Al at the Σ17 (410)[001] symmetric tilt grain boundary in fcc Cu, replacing Cu, 3.79 solute atoms per nm² | DFT (r2SCAN) | smallest distance between an aluminum atom and any copper atom: 2.60 angstrom | q_Bader(Al solute): 1.34 e | dilation normal to the GB plane relative to the clean GB: 0.04 angstrom